Calculated properties

1. 1T-S2V: rVV10 density of states N(E) averaged over approximately EF ± 0.4 eV 0.618 states/eV per atom, degree of spin polarisation around EF 11.24 %, maximum local spin moment 0.585 μ_B
2. monoclinic Ag3AuMg (space group C2/c), Cu-for-Mg substitution, substitution level 1/6: r2SCAN density of states N(E) averaged over approximately EF ± 0.4 eV 0.257 states/eV per atom
3. orthorhombic CaGe2PdPt (space group Cmme), As-for-Ge substitution (5-fold site), substitution level 1/12: PBEsol density of states N(E) averaged over approximately EF ± 0.4 eV 0.474 states/eV per atom
4. Hf5Se9Te (space group P3m1), Br substituting for Se (site 1 of 9), 1 in 27: HSE06+D3(BJ) density of states N(E) averaged over approximately EF ± 0.4 eV 0.180 states/eV per atom
5. NiV2Se6 (space group C2/m): r²SCAN+rVV10+SOC density of states N(E) averaged over approximately EF ± 0.4 eV 0.306 states/eV per atom
6. rhombohedral BiC3Ti4 (space group R-3m), neutral Bi vacancy, supercell size: 32 atoms: HSE06 (remark: doubtful: the average over energy may be far from the value at the Fermi level itself, and can even change the other way) density of states N(E) averaged over approximately EF ± 0.4 eV 0.414 states/eV per atom
7. monoclinic CoGe4Ni7 (space group Pm): BEEF-vdW density of states N(E) averaged over approximately EF ± 0.4 eV 0.491 states/eV per atom
8. trigonal AlAuHfNi (space group P-3m1), neutral Au vacancy, supercell size: 32 atoms: r2SCAN density of states N(E) averaged over approximately EF ± 0.4 eV 0.439 states/eV per atom